DFT results

InGaZnO₄ in the amorphous state, In atom (bonded to 6 O; 3.65 Å from the defect) at an O vacancy (charge 0; the missing O was bonded to 2 In and 1 Ga; nearest metals Ga at 1.7 Å, In at 1.9 Å, In at 2.7 Å, In at 3.5 Å and In at 3.6 Å) by LAK on r2SCAN geometries (remark: such values missed their lab check, which had only other elements; a learned potential made the glass) => ¹¹⁵In C_Q 137 MHz